First-principles data

Crystal	System	Functional	Remark	Result
Si32P4O74 supercell representing PSG with Si/P = 8	reaction P-O + HBr → P-Br + H-O of one molecule with one P-O bond, activated complex for one scissile bond (1.6 Å, chosen for a low TS), attacked P center bound to 4 O, leaving-group O to 2 P at 133° to the scissile bond	r²SCAN+rVV10	the glass is a bond-switching model; other bonds change too; the highest of 2 saddles; a higher saddle may lie on the way	Bader effective charge of the P being attacked 3.23 e; Bader charge on the leaving O atom -1.49 e; Bader charge on the Br atom of the molecule -0.24 e; Bader charge q(H) of the transferred atom 0.69 e
borophosphosilicate glass with three B and two P to 14 Si (modelled as Si28B6P4O75)	reaction P-O + H2S → P-SH + H-O of one molecule with one P-O bond, at one 1.59 Å bond picked as typical, with the attacked P bonded to 4 O, and the leaving O to 1 P and 1 Si at an angle of 129° to the bond, in the product	r²SCAN+rVV10	the glass is a bond-switching model	Bader effective charge of the P being attacked 3.34 e; Bader charge on the leaving O atom -1.46 e; Bader charge on the S atom of the molecule -0.40 e; Bader charge q(H) of the transferred atom 0.65 e